DFT results

## Cu2MnTeO6 (R3)
r2SCAN+U results
DOS at the Fermi level (SOC included): 0.13 per eV per atom